Task: estimate the r2SCAN+rVV10 with HSE06 band edges result for a La-on-Ca substitution in Ca2BiF [P2_1/c, no. 14] (atomic position 4e: 0.36, 0.51, 0.22).
Answer: number of unpaired spins in charge state +1 0.00 and number of unpaired spins in charge state 0 1

Task: estimate the r2SCAN+rVV10 with HSE06 band edges result for a Fe interstitial defect in indium(III) antimonide (InSb) (remark: further charges may be stable).
Answer: number of unpaired spins in charge state +2 4 and number of unpaired spins in charge state +1 3

Task: estimate the r2SCAN+rVV10 with HSE06 band edges result for an O-on-S substitution in Rb2Pt3S4 [Fmmm, no. 69].
Answer: number of unpaired spins in charge state +1 1, number of unpaired spins in charge state 0 0.00 and number of unpaired spins in charge state -1 1

Q: What does r2SCAN+rVV10 with HSE06 band edges give for a Se vacancy defect in HgGa4As4Se [R3m, no. 160]?
A: The number of unpaired spins in charge state 0 is 0.00, the number of unpaired spins in charge state -1 is 1 and the number of unpaired spins in charge state -2 is 0.00.